We ran r2SCAN+rVV10 on Fr2SiSe4 (space group C2/m) and found that its mean Bader basin volume (Fr) is 44.0 Å³, its mean Bader basin volume (Si) is 8.4 Å³ and its mean Bader basin volume (Se) is 38.6 Å³. We ran r2SCAN+U on InV2O5 (space group Cmcm, #63) and found that its elastic constant (C44) is 76.0 GPa, its elastic constant (C55) is 65.4 GPa and its elastic constant (C66) is 42.7 GPa. We ran r²SCAN on Ti9Cr4Ni (space group P63/mmc) and found that its mean Bader charge (Ti) is 0.81 e, its mean Bader charge (Cr) is -1.22 e and its mean Bader charge (Ni) is -2.40 e. When CaCu2Zn10 (space group Fmmm) is calculated with r²SCAN, the nearest neighbours (Cu–Cu) is 2.49 Å, the nearest neighbours (Zn–Zn) is 2.49 Å, the nearest neighbours (Cu–Zn) is 2.50 Å and the nearest neighbours (Ca–Zn) is 3.10 Å. When Ba8AuGa2 (space group C2/m, #12) is calculated with r²SCAN, the volume is 43.5 Å³ per atom. When Co21Sn2B6 (space group Fm-3m, #225) is calculated with r²SCAN, the site moments (Sn) is -0.04 μB and the site moments (B) is -0.09 μB. We ran r²SCAN on Cr9CoB6 (space group I4/m, #87) and found that its plasma frequency is 2.11 eV, its rms Fermi velocity is 1.73 ×10⁵ m/s, its resistivity times mean free path is 20.6 ×10⁻¹⁶ Ω m², its lowest plasma frequency is 1.60 eV, its highest plasma frequency is 2.32 eV and its resistivity times mean free path along best axis is 17.2 ×10⁻¹⁶ Ω m². We ran r²SCAN on SrMg6Zn6 (space group Immm, #71) and found that its resistivity times mean free path along worst axis is 17.0 ×10⁻¹⁶ Ω m². When C7H8N6O2S (space group P-1, #2) is calculated with r2SCAN+rVV10, the elastic constant (C24) is 0.2 GPa, the elastic constant (C25) is -1.8 GPa, the elastic constant (C26) is -1.4 GPa, the elastic constant (C34) is 3.0 GPa, the elastic constant (C35) is -11.2 GPa and the elastic constant (C36) is 0.5 GPa. When Ag2HgSF2 (space group Cmcm, #63) is calculated with r²SCAN, the electrons per atom (filled shells, F 2p) is 5.7 and the band centre from the valence band top (filled shells, F 2p) is -3.47 eV. When C20H15NO (space group P-1, #2) is calculated with r2SCAN+rVV10, the mean Bader charge (C) is 0.08 e, the mean Bader charge (H) is 0.06 e, the mean Bader charge (O) is -1.22 e and the mean Bader charge (N) is -1.37 e. When MgCrO4·11H2O (space group P-1, #2) is calculated with r2SCAN+rVV10, the electron mass (along [1−10]) is 12 m_e and the electron mass (along [110]) is 20 m_e.